First-principles data

freestanding Hf0.5Zr0.5O2 membrane with (101) faces and 5 cation layers, derived from the tetragonal P42/nmc polymorph, indexed on a 3.6 × 3.6 × 5.2 Å cell, Hf and Zr in alternate planes, with 2 × (O replaced by 2 F) on each face per 45 Å² cell
functional: r2SCAN+rVV10
remark: not checked against measurements
surface stress along the 7.16 Å cell edge (tensile positive): 1.54 N/m
surface stress in the in-plane direction orthogonal to the 7.16 Å edge of the surface cell (positive values tensile): 3.42 N/m
shear surface stress along the 7.16 Å cell edge (absolute value): 0.01 N/m